DFT results

crystal, space group, method, remark, mixing energy relative to Cs2ZnF5 and Cs2ZnCl5 in the P4/mmm structure [meV atom⁻¹]
Cs2ZnCl3F2, #38, PBEsol, doubtful: the cell and its end members may not have kept one structure, -1.576
Cs2ZnCl2F3, #65, SevenNet-l3i5 (machine-learned potential), doubtful: the cell and its end members may not have kept one structure, -53.54